First-principles data

At the r2SCAN level, the indium gallium oxide InGa₃O₆ (Cm) shows an elastic constant (C46) of 10.5 GPa.
At the r²SCAN+rVV10 level, Fr₆At₂Br₃ (C2/m) shows a states at the Fermi level per eV per atom of its element (At 6p) of 0.032 and a states at the Fermi level per eV per atom of its element (Br 4p) of 0.018.